Simulation summary

Formula; Case; Method; Bader charge of one Al atom 4.3 Å from the defect center [e]
α-alumina; Y(Al)-Y(Al), q = 0; r²SCAN; 2.51